DFT results

Crystal  Case  Method  Remark  Result
non-crystalline In-Zn oxide of metal composition In:Zn = 1:5  O atom (bonded to 2 In and 2 Zn at 1.95 to 2.25 Å), quenched sample no. 6, free of defects  HSE06 on r2SCAN geometries  such values missed their lab check; a learned potential made the glass; the sign means little, as η is near 1  C_Q(¹⁷O) -2.30 MHz
non-crystalline Ga-Zn oxide of metal composition Ga:Zn = 5:1  O atom (bonded to 3 Ga; 3.92 Å from the defect) at an O vacancy holding two H (charge 0; as two H on metals; the missing O was bonded to 3 Ga; nearest metals Ga at 1.9 Å, Ga at 2.1 Å, Ga at 2.6 Å, Ga at 3.0 Å and Ga at 3.4 Å)  HSE06 on r2SCAN geometries  such values missed their lab check; a learned potential made the glass  C_Q(¹⁷O) 5.77 MHz
non-crystalline In-Ga oxide of metal composition In:Ga = 1:2  O atom (bonded to 1 In and 3 Ga at 1.89 to 2.45 Å), quenched sample no. 7, free of defects  HSE06 on r2SCAN geometries  such values missed their lab check; a learned potential made the glass  C_Q(¹⁷O) 3.40 MHz
non-crystalline In-Ga oxide of metal composition In:Ga = 1:5  O atom (bonded to 3 Ga; 3.85 Å from the defect) at interstitial H (charge -1; as a hydroxyl; nearest metals Ga at 2.4 Å, Ga at 2.5 Å, Ga at 2.5 Å, Ga at 2.7 Å and Ga at 2.8 Å)  r2SCAN  such values missed their lab check; a learned potential made the glass; metals trap two of the electrons, and in HSE06 such forms are almost never as stable as charge +1  C_Q(¹⁷O) 5.21 MHz; electric-field-gradient (EFG) asymmetry η 0.32
amorphous In-Ga oxide (In:Ga = 1:1)  O atom (bonded to 3 Ga; 3.45 Å from the defect) at an O vacancy (charge 0; the missing O was bonded to 1 In and 2 Ga; nearest metals Ga at 1.5 Å, Ga at 1.7 Å, In at 2.3 Å, In at 3.5 Å and In at 3.6 Å)  LAK on r2SCAN geometries  such values missed their lab check; a learned potential made the glass  C_Q(¹⁷O) 3.06 MHz
non-crystalline Ga-Zn oxide of metal composition Ga:Zn = 1:5  O atom (bonded to 4 Zn; 3.59 Å from the defect) (the lower in coupling of 2 such) at interstitial H (charge -1; as a hydroxyl; nearest metals Zn at 2.3 Å, Zn at 2.5 Å, Zn at 2.8 Å, Zn at 3.0 Å and Zn at 3.4 Å)  LAK on r2SCAN geometries  such values missed their lab check; a learned potential made the glass; metals trap two of the electrons, and in HSE06 such forms are almost never as stable as charge +1; includes a lasting rearrangement of the glass  C_Q(¹⁷O) -2.32 MHz
a-In–Ga–Zn–O with cation ratio In:Ga:Zn = 2:3:1  O atom (bonded to 1 In and 2 Ga; 2.97 Å from the defect) at an O vacancy with one H 2.5 Å away (charge -1; as H on metal; the missing O was bonded to 2 Ga and 1 Zn; the metals nearest to the vacant site are Ga at 1.4 Å, Zn at 1.6 Å, Ga at 2.9 Å, Ga at 3.4 Å and Zn at 3.4 Å)  HSE06 on r2SCAN geometries  such values missed their lab check; a learned potential made the glass; metals trap two of the electrons, and in HSE06 such forms are almost never as stable as charge +1  C_Q(¹⁷O) 5.58 MHz
amorphous In-Ga-Zn oxide (In:Ga:Zn = 3:2:1)  O atom (bonded to 1 Ga and 3 Zn; 3.85 Å from the defect) at interstitial H (charge +1; as a hydroxyl; nearest metals Ga at 2.2 Å, Ga at 2.4 Å, Zn at 2.5 Å, In at 3.0 Å and In at 3.0 Å)  r2SCAN  such values missed their lab check; a learned potential made the glass  C_Q(¹⁷O) -2.22 MHz; electric-field-gradient (EFG) asymmetry η 0.65